Computed values

BaCaCdSb2 in Cmc21, neutral Sb-on-Cd antisite, 30-atom cell, from the pure elements by MACE-MPA-0 (machine-learned potential) -> defect formation enthalpy ΔHf 1.04 eV
Li2TlGaSe4 in I-4, no. 82, neutral antisite Ga on the Tl sublattice, 64-atom cell, from the pure elements by LDA (remark: doubtful: it includes the strain energy of another functional's geometry) -> defect formation enthalpy ΔHf -0.99 eV
CaBiO3 in C2/c, no. 15, neutral Bi vacancy (site 1 of 2), 40-atom cell, from the pure elements by AM05 (remark: doubtful: it includes the strain energy of another functional's geometry) -> defect formation enthalpy ΔHf 5.28 eV
ordered Cd0.75Zn0.25S in R3m, no. 160, neutral Cd vacancy (site 1 of 3), 32-atom cell, from the pure elements by PBEsol -> defect formation enthalpy ΔHf 3.88 eV
La3Au3Zn8 in P-1, no. 2, neutral Au interstitial, 28-atom cell, from the pure elements by SG4 (remark: doubtful: it includes the strain energy of another functional's geometry) -> defect formation enthalpy ΔHf 0.51 eV
Ca2Ga7Ge in P-4m2, neutral Ga vacancy (site 3 of 5), 30-atom cell, from the pure elements by HSE06 (remark: doubtful: it includes the strain energy of another functional's geometry) -> defect formation enthalpy ΔHf 0.35 eV
W2MoSiC4 in P3m1, no. 156, neutral C vacancy (next to 3 Mo and 1 W), 32-atom cell, from the pure elements by MACE-MPA-0 (machine-learned potential) -> defect formation enthalpy ΔHf -0.14 eV
Sn3Ge3Si in Cm, no. 8, neutral antisite Ge on the Si sublattice (site 1 of 2), 42-atom cell, from the pure elements by SevenNet-0 (machine-learned potential) -> defect formation enthalpy ΔHf -0.17 eV